First-principles data

Crystal & Case & Theory & Remark & Result \\
\hline
a C vacancy near the interface of SiO2 on 4H-SiC(1-100) & 2.1 Å into the 4H-SiC from interface 2, at a site bonded to 4 Si & HSE06 & one site in one model; this method missed its lab check & isotropic HFCC (29Si) of the atom with the largest spin population, charge state -1 -363.4 MHz \\
O-decorated N vacancy close to the interface of Si$_3$N$_4$ on Si(001) & in the amorphous Si$_3$N$_4$, 0.3 Å away from interface 1 & HSE06 & one site in one model; the defect moves or rebonds away from this site; this method missed its lab check & isotropic HFCC (29Si) of the atom with the largest spin population, charge state 0 -385.8 MHz \\